We ran PET-OMat-S (machine-learned potential) on tetragonal FeTlAg₂S₄ [I4̄] and found that its lowest optical phonon frequency at Γ (imaginary shown as negative) is 41.60 cm^-1.
When Al4N3P [Cm] is calculated with MACE-MPA-0 (machine-learned potential), the lowest optical phonon frequency at Γ (imaginary shown as negative) is 153.8 cm^-1.
We ran PET-OMat-S (machine-learned potential) on cubic GdLa₆Se₈ [Fm3̄m] and found that its lowest optical phonon frequency at Γ (imaginary shown as negative) is 61.15 cm^-1.
We ran SevenNet-0 (machine-learned potential) on Mn3FeNi4 [I4/mmm] (remark: doubtful: it relaxed to a cell whose proportions differ from the given one's by over 8%) and found that its lowest optical phonon frequency at Γ (imaginary shown as negative) is 70.86 cm^-1.
We ran SevenNet-0+D3(BJ) (machine-learned potential) on orthorhombic C₄H₆I₂N₂Zn [Cmcm] (at 0.5 GPa) and found that its lowest optical phonon frequency at Γ (imaginary shown as negative) is -28.74 cm^-1.
When monoclinic InSn₃Ni₄ [Cm] is calculated with SevenNet-0 (machine-learned potential), the lowest optical phonon frequency at Γ (imaginary shown as negative) is 72.62 cm^-1.
We ran PET-OMat-S (machine-learned potential) on orthorhombic RhCr [Pmma] and found that its lowest optical phonon frequency at Γ (imaginary shown as negative) is 79.67 cm^-1.
We ran PET-OMat-S (machine-learned potential) on hexagonal WCoSb₂ [P6₃/mmc] and found that its lowest optical phonon frequency at Γ (imaginary shown as negative) is 77.75 cm^-1.